{"compound": "adsorbed Ni monomer on ML 1T-PtSe2", "method": "r²SCAN+rVV10", "dTS(ad–Se), shortest, lowest-barrier hop [Å]": 2.18, "height h at the TS of the most favorable hop, above the top atom of the clean surface [Å]": 0.99, "Bader charge at the saddle point of the lowest-barrier hop [e]": 0.33, "magnitude of the adatom's Hirshfeld spin moment at the transition state of the lowest-barrier hop [μB]": 0.00}